Simulation summary

According to PBE, Ba1 Pt2 S3 (P4_12_12) has an electron effective mass m* of 0.99 m_e.

According to PBEsol, a sheet of InGaS2 (on the lattice of InGaSe2) has an electron effective mass m* of 0.20 m_e.